DFT results

According to transition-state theory on rev-vdW-DF2//r²SCAN+rVV10, the etch step (*O)(*Si)(*SiH)SiF + HF(g) → (*Si)(*SiH)SiF2···*OH (HF adding across the Si-O back bond; O inserted in one of its back bonds) on silicon (100) surface in the 2×1 reconstruction with one hydrogen atom at each end of every dimer (in-plane cell area of 1.18 nm²) (remark: r2SCAN+rVV10 missed its lab check on barriers) has a log base 10 of the number of barrier crossings per second per open site from the gas at 25 °C and 1 Torr of -8.2, a log base 10 of the number of barrier crossings per second per open site from the gas at 250 °C and 1 Torr of -3.5, a log base 10 of the number of barrier crossings per second per open site from the gas at 600 °C and 1 Torr of -1.0, a log10 of the rate constant in s⁻¹ for reaction from the adsorbed state at 25 °C of -4.7, a log10 of the rate constant in s⁻¹ for reaction from the adsorbed state at 250 °C of 2.4 and a log10 of the rate constant in s⁻¹ for reaction from the adsorbed state at 600 °C of 6.2. At the detailed balance with unit sticking on r²SCAN+rVV10//rev-vdW-DF2 level, CH3CCCCH/Mo(110) (remark: the same calculation in rev-vdW-DF2 missed its lab check on binding energies) shows a base-10 logarithm of the desorption rate constant in s⁻¹ at 200 °C of -46.4, a base-10 logarithm of the desorption rate constant in s⁻¹ at 300 °C of -35.0 and a base-10 logarithm of the desorption rate constant in s⁻¹ at 400 °C of -27.0. At the GGA-PBEsol level, wz-Al0.75Sc0.25N:Ca,Zr with 4.17% Ca and 4.17% Zr as percentages of all cation sites (fully relaxed Al32Sc12Zr2Ca2N48 supercell, one special quasi-random structure) shows an ε⊥^S (static, E ⊥ c) of 10.19 and a static relative permittivity εr along c at constant strain of 14.02. At the r²SCAN level, S at the Σ3 (111)[1-10] symmetric tilt grain boundary in fcc Cu (one solute atom per 0.66 nm²) (remark: only its sign was checked against measurements) shows a Rice-Wang embrittlement energy per solute atom, signed negative for embrittlers and positive for cohesion enhancers, solute at its lowest-energy site on either fracture surface of -2.20 eV and a ΔW_sep per unit area with the solute on its preferred fracture surface, at the most stable site of -0.53 J/m^2. According to r²SCAN, a Ga atom (neighbours O at 1.82, 1.83, 1.87 and 1.97 Å; nearest metal Ga at 2.98 Å; 4.3 Å from the defect) at an O vacancy (charge +1; the missing O was bonded to 1 In and 3 Zn; nearest metals In at 1.9 Å, Zn at 2.3 Å, Zn at 2.3 Å, Zn at 2.5 Å and Ga at 3.8 Å) in amorphous InGaZnO4 of low density (5.24 g/cm³) (remark: not checked against measurements; a learned potential made the glass; this method's Ga and In couplings were 30 to 70% too small in two measured radicals; the isotropic part lacks core polarization; this form is never the stable one in HSE06) has an isotropic hyperfine coupling a_iso of gallium-69 of 56.9 MHz, a ⁶⁹Ga hyperfine tensor eigenvalue closest to zero of 54.5 MHz, a principal value of A(⁶⁹Ga) with the second-largest magnitude of 55.6 MHz and a ⁶⁹Ga hyperfine coupling Azz (largest-magnitude principal value) of 60.5 MHz. According to HSE06 on r²SCAN geometries (VASP), substitutional Be on the In site at the (111) intrinsic stacking fault in cubic InSb [F-43m, #216] (charge state -1, relative to its bulk site on the lower-energy side of the polar fault) (remark: not checked against measurements; uncertain by about 0.005 eV from the potential step across the fault) has a site energy at 0.5 Å from the fault center toward the cation face (hexagonal stacking) of 0.051 eV, a relative defect energy ΔE at a hexagonal (h) site 3.3 Å from the fault mid-plane towards the anion-polar face of 0.038 eV and a relative energy of the site with local cubic stacking 4.3 Å from the fault midplane on the cation-face side of 0.017 eV. At the HSE06 on r²SCAN geometries level, a Zn atom (bonded to 4 O; 2.72 Å from the defect) at interstitial H (charge +1; as a hydroxyl; nearest metals Zn at 2.4 Å, Zn at 2.6 Å, Zn at 2.6 Å, Zn at 2.6 Å and Zn at 2.7 Å) in amorphous indium-zinc oxide (1:2 In:Zn) (remark: such values missed their lab check; a learned potential made the glass; the structure isn't a minimum in HSE06) shows a nuclear quadrupole coupling constant C_Q of ⁶⁷Zn of -20.1 MHz. According to r²SCAN on r²SCAN+rVV10 geometries, an N atom (in a molecule with no bond to the surface; bonded to 2 C and Si; accepting an H bond from O) of intact adsorbed SiMe3(NMe2) on SiO2(101) (α-cristobalite, single SiOH: 4.9 nm⁻²) (0.61 nm⁻² coverage) has an atoms-in-molecules (AIM) charge on N in the ground state of -1.50 e, a Bader charge on N in the core-hole state, including the charge of the hole of -1.32 e and a Bader electrons gained by the adsorbate upon core-hole creation (overestimates the charge transfer) of 0.11. At the harmonic transition-state theory on RPBE//rev-vdW-DF2 level, the reaction Ru(PhEt)(chd)* + O* → Ru(cyclo[C(CHCH3)CHCHCHCHCH])(chd)* + OH* on Ru(0001) precovered with 5.0 O per nm² (1.59 nm² cell, PhEt: ethylbenzene, chd: 1,3-cyclohexadiene) (remark: may be too fast, as any rise to the separated fragments isn't counted) shows a log₁₀(k1/s⁻¹), forward step, per site with θ = 1 for each adsorbed reactant, T = 200 °C of -0.4, a log₁₀(k1/s⁻¹), forward step, per site with θ = 1 for each adsorbed reactant, T = 300 °C of 2.1 and a log₁₀(k1/s⁻¹), forward step, per site with θ = 1 for each adsorbed reactant, T = 400 °C of 3.9. According to RPBE + a Boltzmann size-effect model, B2 CuPd [Pm-3m, #221] (orientation-averaged, single crystal, diffuse surface scattering (p = 0)) (remark: not checked against measurements; its bulk resistivity comes from a calculation that missed its lab check) has a resistivity at 295 K for a film thickness of 5 nm of 14.5 uOhm cm, a resistivity at 295 K for a film thickness of 10 nm of 9.79 uOhm cm, a resistivity at 295 K for a film thickness of 20 nm of 7.19 uOhm cm and a resistivity at 295 K for a film thickness of 50 nm of 5.50 uOhm cm. At the r²SCAN level, interstitial O in amorphous In-Ga-Zn oxide (In:Ga:Zn = 5:1:6) (charge -1, with O bonded to Zn at 1.88 Å, Zn at 1.96 Å, Zn at 1.97 Å, In at 2.43 Å) (remark: a learned potential made the glass) shows a Bader charge q_Bader of that O of -1.22 e. According to r²SCAN, the point defect Zn_Al in α-Al2O3 [R-3c, #167] (charge -1, atom: Al with 6 O at 1.90 to 1.92 Å, 2.7 Å from the defect) has a QTAIM atomic charge of Al in the ground state of 2.52 e and a change in Al Bader charge relative to the perfect crystal of 0.00 e. According to ωB97M-V/C-PCM//B3LYP-D4, acid hydrolysis of the Si–N bond in the silicon nitride cluster model Si(NH2)F2-NHSiH3 by H3O⁺ in aqueous solution (explicit solvation by 3 further H2O, 1 mol dm⁻³ etchant, by an associative mechanism) (remark: this method missed its lab check; probably overstates the barrier, as another protonated group would leave first; ωB97M-V's Si-N barriers are far below those from measured etch rates) has an effective activation Gibbs energy at 25 °C (maximum rise above the lowest preceding minimum, reactants included) of 45.7 kJ/mol and a common logarithm of the transition-state theory (TST) rate per bond per second in 1 molar etchant at 25 °C of 4.8. At the RPBE level, a (311) twin in NiSi (MnP prototype) (remark: not checked against measurements) shows a grain boundary energy of 0.924 J/m^2. According to optB88-vdW//rev-vdW-DF2, splitting of chemisorbed or physisorbed CH2CCHCCH into CH2CCHC* + CH* on aluminum-terminated θ-CuAl2(001) (remark: the same calculation in rev-vdW-DF2 missed its lab check) has an energy barrier for the surface reaction from the adsorbed initial state of 1.16 eV and a transition-state energy referenced to the vapor-phase reactant of -2.34 eV. According to HSE06 + transition-state theory with a kT/h prefactor, a near-interface Si dangling bond backed by three N, Si3N4 on the polar faces of GaN (5.1 Å into the amorphous Si3N4 from interface 2, the N face, (000-1), of GaN against Si3N4, total charge 0, reaction: Si• + HF → Si-F + H) (remark: one path at one site in one model; a higher saddle may be missing; more than one step, with one saddle converged; not checked against measurements) has a log10(k_reverse [s⁻¹]) at 125 °C, incl. ZPE of 5.3 and a log10(k_reverse [s⁻¹]) at 400 °C, incl. ZPE of 8.6. According to r²SCAN+rVV10, a perovskite BaTiO3 supercell of 8 formula units with 2 Ti replaced by Ta and 1 Ba removed (lowest-energy arrangement identified, zero stress, space group Cm (No. 8)) (remark: not checked against measurements) has an O character of the VBM of 0.99, a fractional contribution of titanium to the conduction band edge of 0.67 and a fractional contribution of tantalum to the conduction band edge of 0.28. According to unimolecular rate theory on PBE0-D3(BJ), gaseous HfF4 (10 Pa in N2 carrier gas at 100 Pa) (remark: the same calculation in ωB97M-V missed its lab check on main-group rates; faster routes may be missing) has a log10(k_max / s⁻¹) for total one-step unimolecular decomposition at 100 °C, with k_max an upper bound of -73.4, a log10(k_max / s⁻¹) for total one-step unimolecular decomposition at 200 °C, with k_max an upper bound of -54.0, a log10(k_max / s⁻¹) for total one-step unimolecular decomposition at 300 °C, with k_max an upper bound of -41.6 and a log10(k_max / s⁻¹) for total one-step unimolecular decomposition at 400 °C, with k_max an upper bound of -33.0. According to DD-r²SCAN, the point defect Pt_Si in beta-Si3N4 (ground-state configuration in each charge state) (remark: the supercell may bias an open shell's anisotropy; not checked against measurements) has a minimum principal component of the elastic dipole tensor, charge state -1, Fermi level at the valence band maximum (positive for expansion) of -0.7 eV, an intermediate principal value of the force dipole tensor (elastic dipole, positive for dilation of the crystal) in the -1 charge state, EF at the valence band top of 14.4 eV and a largest eigenvalue of the defect force-dipole tensor at charge -1, with the Fermi level at the valence band edge (positive when the defect expands the lattice) of 26.0 eV. According to r²SCAN, the point defect Al_Ta in LiNbO3-type TaLiO3 (remark: this charge state isn't settled) has a nearest-neighbor Al-O distance (charge state +3) of 1.73 Å, a magnitude of the Al displacement from its lattice site for defect charge +3 of 0.66 Å, a nearest-neighbor Al-O distance (charge state +2) of 1.73 Å, a magnitude of the Al displacement from its lattice site for defect charge +2 of 0.62 Å, a nearest-neighbor Al-O distance (charge state +1) of 1.76 Å and a magnitude of the Al displacement from its lattice site for defect charge +1 of 0.50 Å. At the ωB97M-V/SMD//B3LYP-D4 level, the aqueous cleavage of the Si-C bond of SiF3-CH2SiH3 (a cluster model of SiC or SiCO) by acid hydrolysis with H3O⁺ (3 further explicit waters, etchant at 1 mol/L, associative path) (remark: this method missed its lab check; probably too high, as the hydronium must stay beside the bond) shows an effective activation Gibbs energy at 25 °C (maximum rise above the lowest preceding minimum, reactants included) of 182.1 kJ/mol, a common logarithm of the transition-state theory (TST) rate per bond per second in 1 molar etchant at 25 °C of -19.1 and a log_10 of the second-order transition-state theory rate constant per bond in M⁻¹ s⁻¹ (25 °C, dilute limit) of -19.1. According to HSE, interstitial O near the a-HfO2/a-In3GaZn2O8 interface (1.8 Å into the amorphous In3GaZn2O8 from interface 1, bonded to 1 Hf + 1 O at charge +2, bonded to 1 Hf + 2 Zn at charge -2) (remark: one site in one model; the glass itself may hold the carrier; its depth differs with its charge; this method missed its lab check; includes rebonding) has a total mass-weighted displacement, +2/0 of 17.6 amu^½ Å. According to rev-vdW-DF2, an ordered monolayer of the carboxylic acid C11H5F17O2 (R-COOH → RCOO* + H*, R = 1H,1H,2H,2H-perfluorodecyl, H* on a surface anion) on bare monoclinic ZrO2(-111) (3.38 molecules per nm², 3 per cell) (remark: this kind of calculation missed its lab check; such tilts were far too large) has an average chain tilt angle with respect to the surface normal of 34.7 °. At the r²SCAN+rVV10 level, CO2 on the bare In2O3(111) surface, bixbyite structure (adsorbed without dissociation, 0.56/nm²) shows an adsorption energy, negative when adsorption is favourable of -0.82 eV.